Calculated properties

When a (11-20)-oriented surface of NiCu2Al (#160) (thickness t = 7.9 Å) is calculated with N12, the work function is 3.9 eV.
When a (11-20)-oriented surface of MgCuS2 (#156) (thickness t = 5.7 Å) is calculated with r2SCAN, the work function is 5.6 eV.
When the (010) surface of Ca3YHf2As6 (C2/m) (11.9 Å film) is calculated with r2SCAN+SOC, the work function is 4.6 eV.
When the (010) surface of Ti2HfMoC4 (C2/m) (4.6 Å film) is calculated with r2SCAN, the work function is 3.9 eV.
We ran HSE06 on Sb incorporated on the Ge sublattice in a sheet of Ge2PtSe2Te2 (site fraction 1/10) (remark: doubtful) and found that its work function is 5.0 eV.
We ran r2SCAN on the (110) surface of Ti5In4Al (P4/mmm) (8.3 Å film) and found that its work function is 4.1 eV.
We ran r2SCAN+SOC on the (001) surface of Ba4AgGe (C2/c) (6.2 Å film) and found that its work function is 2.4 eV.
When a (11-20)-oriented surface of ScHf2Zr4 (#166) (thickness t = 4.8 Å) is calculated with PBEsol, the work function is 3.2 eV.
When a (10-10)-oriented surface of MgAu2AgAl2 (#164) (thickness t = 11.6 Å) is calculated with N12, the work function is 4.4 eV.
When a 2D form of titanium(III) oxychloride (#59) (1 monolayer) is calculated with rev-vdW-DF2, the work function is 5.4 eV.
We ran LDA on a (1 0 1)-oriented surface of Hf5MnRh4 (#123) (thickness t = 9.4 Å) and found that its work function is 3.5 eV.
When a (0 0 1)-oriented surface of Sc2W2C3 (#12) (thickness t = 15.5 Å) is calculated with PBEsol, the work function is 4.3 eV.
We ran HISS on a (1 0 0)-oriented surface of ZrTiSn (#139) (thickness t = 7.9 Å) (remark: doubtful) and found that its work function is 4.1 eV.
When a (10-11)-oriented surface of V6Fe7 (#166) (thickness t = 11.8 Å) is calculated with SOGGA (remark: doubtful), the work function is 4.1 eV.
We ran r2SCAN on a (1 0 0)-oriented surface of Ag7Cu2 (#12) (thickness t = 13.0 Å) (remark: doubtful) and found that its work function is 4.1 eV.
We ran PBEsol on a (1 0 0)-oriented surface of Zr2Ge (#139) (thickness t = 7.8 Å) and found that its work function is 3.6 eV.
We ran r2SCAN+rVV10 on a (1 1 0)-oriented surface of CoPt2Ge4 (#12) (thickness t = 9.5 Å) and found that its work function is 4.7 eV.
When a (0 0 1)-oriented surface of MgScGa (#62) (thickness t = 8.3 Å) is calculated with LDA, the work function is 4.1 eV.
When the (110) surface of Ti4IrAu (P4/mmm) (4.3 Å film) is calculated with HSE06, the work function is 4.2 eV.
When a (11-20)-oriented surface of Ni3Cu (#166) (thickness t = 7.4 Å) is calculated with WC, the work function is 4.2 eV.
When a (1 0 0)-oriented surface of LaNi2BiSb (#129) (thickness t = 9.1 Å) is calculated with MS-PBEl, the work function is 3.8 eV.
We ran rev-vdW-DF2 on a (0 0 1)-oriented surface of IrGeSe (#4) (thickness t = 14.2 Å) and found that its work function is 4.9 eV.
We ran HSE06 on the (110) surface of Sc2RuCo (P4/mmm) (8.8 Å film) and found that its work function is 4.0 eV.
When a (1 1 0)-oriented surface of Fe5Al4Si (#123) (thickness t = 8.0 Å) is calculated with vdW-DF2, the work function is 4.9 eV.